First-principles data

- ZrMn₄Si₂ (P4₂/mnm, No. 136): r²SCAN L* (CIELAB colour) 77, a* (CIELAB colour) 0.00, CIELAB b* 1, C*ab 1
- Zr₅AlPb₃ (P6₃/mcm, No. 193): r²SCAN elastic constant C11 200 GPa, elastic constant C12 69.7 GPa, elastic constant C13 52.7 GPa, elastic constant C33 202 GPa, elastic constant C44 62.7 GPa